First-principles data

The reaction HfCl4 → HfCl3* + Cl* on clean a-HfO2 surface (1.19 nm² supercell, gas pressure 10 Pa) was studied in transition-state theory on ωB97M-V//r2SCAN+rVV10 (remark: r2SCAN+rVV10 missed its lab check on sticking probabilities; an unconfirmed saddle; one patch of a glass that a learned potential made; other bonds change too; with estimated vibrations), where its log10 of the rate constant of the reverse reaction in s⁻¹ at 250 °C equals 10.4.

Within transition-state theory on rev-vdW-DF2//r2SCAN+rVV10, the reaction [C4H9O3P]H* + Hf(NMe2)4 → [C4H9O3P]Hf(NMe2)3* + HNMe2 (Hf(NMe2)4 = tetrakis(dimethylamido)hafnium) at a full inhibitor layer of butylphosphonic acid (bound by BuPO3H2 + OH* → PC4H10O3* + H2O; 5.4 per nm²) on OH-terminated amorphous Al2O3 (7.2 OH nm⁻²) (1.11 nm² supercell, gas pressure 10 Pa) (remark: not checked against measurements; a chelated product may be lower; a product has no bond to the surface, and might desorb; from a constrained structure, not a true saddle; one patch of a glass that a learned potential made; other bonds change too; the reference layer relaxed to a lower form; the slab has a lower form; the top may be a constrained point on the way into the layer; with estimated vibrations) is found to have a log10 of the rate constant of the reverse reaction in s⁻¹ at 250 °C of 0.2.

The reaction MoCp2H2 → C10H11Mo* + H* (by C-H scission; MoCp2H2 = bis(cyclopentadienyl)dihydridomolybdenum) at a full inhibitor layer of acetic acid (bound by AcOH → C2H3O2* + ½ H2; 7.4 per nm²), less one molecule per cell, on clean tungsten (110) surface (1.48 nm² supercell, gas pressure 10 Pa) was studied in transition-state theory on optB88-vdW//r2SCAN+rVV10 (remark: not checked against measurements; a higher saddle may lie on the way; a product has no bond to the surface, and might desorb; with estimated vibrations), where its log10 of the rate constant of the reverse reaction in s⁻¹ at 250 °C equals -3.5.

Within transition-state theory on rev-vdW-DF2//r2SCAN+rVV10, the reaction MoO2Cl2 → MoO2Cl* + Cl* at a full inhibitor layer of butylphosphonic acid (bound by BuPO3H2 → PC4H10O3* + ½ H2; 5.7 per nm²) on clean ruthenium (0001) surface (1.57 nm² supercell, gas pressure 10 Pa) (remark: not checked against measurements; an inhibitor lifts off the surface, over an unknown barrier; includes a rearrangement of the surface; the inhibitors move aside, over an unknown barrier; the reference layer relaxed to a lower form; the top may be a constrained point on the way into the layer; with estimated vibrations) is found to have a log10 of the rate constant of the reverse reaction in s⁻¹ at 400 °C of 12.1.

The reaction MoOCl4 → MoOCl3* + Cl* at a full inhibitor layer of acetylacetone (enol) (bound by Hacac → C5H7O2* + ½ H2; 3.3 per nm²) on bare Mo(110) (1.54 nm² cell, gas at 10 Pa) was studied in transition-state theory on r2SCAN+rVV10 (remark: not checked against measurements; a product has no bond to the surface, and might desorb; an unconfirmed saddle; each molecule is taken to wait as the bound ion; with estimated vibrations), where its log10 of the rate constant of the reverse reaction in s⁻¹ at 400 °C equals 7.6.

Within transition-state theory on optB88-vdW//r2SCAN+rVV10, the reaction O-H* + Mo(NMe2)4 → O-Mo(NMe2)3* + HNMe2 (Mo(NMe2)4 = tetrakis(dimethylamido)molybdenum) on methyl-terminated amorphous SiO2 with residual OH (2.8 Si-CH3 and 1.4 OH per nm²), a model of SiOCH (1.45 nm² supercell, gas pressure 10 Pa) (remark: r2SCAN+rVV10 missed its lab check on sticking probabilities; its electronic state is in doubt; one patch of a glass that a learned potential made; the slab may have a lower form) is found to have a log10 of the rate constant of the reverse reaction in s⁻¹ at 250 °C of 11.9.

Within transition-state theory on r2SCAN+rVV10, the reaction NH2* + FC6H4NH2 → C6H5FN* + NH3 on non-crystalline Si3N4 with 4.3 surface NH2 and 4.3 surface NH per square nanometer (1.16 nm² supercell, gas pressure 10 Pa) (remark: this method missed its lab check on sticking probabilities; its edge-sharing tetrahedra may be unusually reactive; one patch of a glass that a learned potential made; the slab has a lower form; with estimated vibrations) is found to have a log10 of the rate constant of the reverse reaction in s⁻¹ at 250 °C of -3.8 and a log10 of the reaction probability at 250 °C of -15.1.

Within transition-state theory on optB88-vdW//r2SCAN+rVV10, the reaction O-H* + Hf(NMe2)4 → O-Hf(NMe2)3* + HNMe2 (Hf(NMe2)4 = tetrakis(dimethylamido)hafnium) at a full inhibitor layer of trimethoxy(propyl)silane (bound by Si(nPr)(OMe)3 + H* → SiC5H13O2* + CH4O; 1.8 per nm²) on TiN(111), with a full layer of O in the places of the next N, and H on one O in three (1.62 nm² cell, gas at 10 Pa) (remark: not checked against measurements; a surface atom is drawn up, over an unknown barrier; an unconfirmed saddle; with estimated vibrations) is found to have a log10 of the rate constant of the reverse reaction in s⁻¹ at 250 °C of 7.8.

Within transition-state theory on rev-vdW-DF2//r2SCAN+rVV10, the reaction [C2H5O]* + Hf(NEtMe)4 → NEtMe* + [C2H5O]Hf(NEtMe)3 (Hf(NEtMe)4 = tetrakis(ethylmethylamido)hafnium) at a full inhibitor layer of ethanol (bound by EtOH → C2H5O* + ½ H2; 4.7 per nm²) on bare Cu(111) (1.48 nm² cell, gas at 10 Pa) (remark: not checked against measurements; a surface atom is drawn up, over an unknown barrier; from a constrained structure, not a true saddle; with estimated vibrations) is found to have a log10 of the rate constant of the reverse reaction in s⁻¹ at 250 °C of 10.9.